Simulation summary

compound, space group, system, theory, root-mean-square displacement of Ge along one axis at 298 K by r2SCAN [Å]
LaIr₂Ge₂, I4/mmm, element: Ge, "r²SCAN, harmonic", 0.069
TaNiGe, Pnma, element: Ge, "r²SCAN, harmonic", 0.068